Calculated properties

[SevenNet-l3i5 (machine-learned potential)] tetragonal SrCu2As2 in P4/nmm: formation energy = -0.53 eV/atom
[BEEF-vdW] ScZr2Co in Pnma (remark: doubtful: it includes the strain energy of another functional's geometry): formation energy = -0.18 eV/atom
[DFT-PBEsol] hexagonal Sc2TiNi3 in P63/mmc: formation energy = -0.46 eV/atom
[PET-OMat-S (machine-learned potential)] cubic cobalt diselenide in Fd-3m: formation energy = -0.26 eV/atom; vs lab value: CoSe2 (Pa-3): formation enthalpy = -92.5 kJ/mol, or -0.32 eV/atom (298.15 K, from cell measurements at 343 to 431 K, electrochemical cell)
[optB88-vdW] tetragonal Ni5AsTe2 in I4/mmm (remark: doubtful: it includes the strain energy of another functional's geometry): formation energy = -0.06 eV/atom
[PET-OMat-S (machine-learned potential)] Ba2Mn2AlIn5 in I4/mmm (remark: not the ground state): formation energy = -0.17 eV/atom
[PET-OMat-S (machine-learned potential)] monoclinic Au5Zn2Al2 in C2/m: formation energy = -0.27 eV/atom
[DFT-PBEsol] hexagonal Ca2Cu3Zn in P63/mmc: formation energy = -0.13 eV/atom
[DFT-r2SCAN] tetragonal BaPtZn3 in I4mm (remark: doubtful: it includes the strain energy of another functional's geometry): formation energy = -0.44 eV/atom
[DFT-PBEsol] cubic ScFeIrRh in F-43m: formation energy = -0.42 eV/atom
[SevenNet-l3i5 (machine-learned potential)] tetragonal SrAcO2I in I4mm: formation energy = -2.80 eV/atom
[DFT-PBEsol] K2Au2ZrTe4 in C222: formation energy = -0.73 eV/atom
[DFT-r2SCAN] monoclinic Si2GeC3 in Cm: formation energy = -0.13 eV/atom
[DFT-HSE06] cubic Co6BSn2 in Fm-3m (remark: doubtful: it includes the strain energy of another functional's geometry): formation energy = 0.16 eV/atom
[DFT-r2SCAN] tetragonal Hf2Zr3N5 in I4/mmm: formation energy = -1.92 eV/atom
[vdW-DF3-opt1] tetragonal Ta2AuAl in I4/mmm (remark: doubtful: it includes the strain energy of another functional's geometry): formation energy = -0.24 eV/atom